{"compound": "cubic ruthenium aluminide", "space_group": "Pm-3m", "system": "in uniaxial strain normal to (100), lateral lattice held", "method": "r2SCAN", "remark": "run without spin, though a magnetic state lies lower at the highest stress", "relative change in volume ΔV/V0 under 1.2% tensile strain [%]": 1.2, "relative change in volume ΔV/V0 under 3% tensile strain [%]": 3.0, "relative change in volume ΔV/V0 under 6% tensile strain [%]": 6.0, "relative change in volume ΔV/V0 under 9% tensile strain [%]": 9.0, "relative change in volume ΔV/V0 under 12% tensile strain [%]": 12.0, "relative change in volume ΔV/V0 under 15% tensile strain [%]": 15.0}
{"compound": "gaseous Ta(NtBu)F", "system": "name: (tert-butylimido)fluorotantalum", "method": "ωB97M-V//ωB97X-D3(BJ)", "remark": "spin-contaminated", "S–T gap E_triplet − E_singlet (without ZPVE) [eV]": 0.38}
{"compound": "clean In0.5Ga0.5As(110) slab", "system": "etch step *AsH2 + *AsH → *As + AsH3(g) (AsH3 forming from AsH2 and a neighbouring AsH; once the site has reacted with 3 HF), 1.46 nm² cell", "method": "RPBE//r2SCAN+rVV10", "remark": "not checked against measurements; a better way to the gas may need less; the alloy is an ordered stand-in", "ΔE_des of the gaseous product [eV]": 0.23}
{"compound": "F-43m InP with [Si_In] = 1.2×10²¹ cm⁻³ (6.25% of In sites)", "system": "periodic array of neutral dopants, at the undoped r2SCAN+rVV10 lattice, no spin-orbit coupling", "method": "LAK on r2SCAN geometries", "remark": "not checked against measurements", "free-electron count per dopant": 1}
{"compound": "reduced-density amorphous InGaZnO4 (ρ = 5.24 g cm⁻³)", "system": "O atom (neighbours Ga at 1.86 Å (which has 4 O), In at 2.03 Å (4 O), Zn at 2.14 Å (4 O); 2.02 Å from the defect) at an O vacancy holding one H (charge +1; as H on metal; the missing O was bonded to 1 In, 2 Ga and 1 Zn; nearest metals Ga at 2.0 Å, Ga at 2.0 Å, Zn at 2.1 Å, In at 2.4 Å and Zn at 3.7 Å)", "method": "r2SCAN ΔSCF", "remark": "not checked against measurements; a learned potential made the glass; the structure isn't a minimum in HSE06; without the cell's charged background, about 0.2 eV higher per unit of positive charge", "O 1s XPS binding energy shift vs. the mean over O atoms in the defect-free film [eV]": -0.11}
{"compound": "4H-SiC", "space_group": "P63mc", "system": "Mn on C's site, on the 2a site with 4 Si neighbours at a mean 1.89 Å", "method": "DD-RSH-CAM", "remark": "less sure for a partly filled d or f shell; this method missed its lab check", "transition level ε(+3/+2) measured from the VBM [eV]": 0.58, "transition level ε(+3/+2) measured down from the CBM [eV]": 2.76, "transition level ε(+2/+1) measured from the VBM [eV]": 1.92, "transition level ε(+2/+1) measured down from the CBM [eV]": 1.42, "transition level ε(+1/0) measured from the VBM [eV]": 2.70, "transition level ε(+1/0) measured down from the CBM [eV]": 0.64}
{"compound": "antipolar Pbca phase of HfO2 with Lu and Ta substituted on 3.12% and 3.12% of the cation sites, respectively", "system": "stress-free, one quasi-random Hf30LuTaO64 cell", "method": "r2SCAN+rVV10", "effective coordination number of oxygen": 3.4, "average bond length lav of O [Å]": 2.130}
{"compound": "cleavage of fluorine from surface-bound TaF5, with TaF4 and F both staying adsorbed, on TaSi2(10-12) terminated by silicon", "method": "rev-vdW-DF2", "remark": "the barrier may be too low, as DFT didn't follow the whole path", "stretched Ta-F bond length in the TS geometry (bond breaking) [Å]": 2.72, "transition-state imaginary-mode wavenumber with immobile slab atoms, sign dropped [cm-1]": 66, "total net Bader charge of the adsorbed species in the TS geometry [e]": -1.17, "zero-point energy contribution to the forward activation barrier [eV]": 0.00}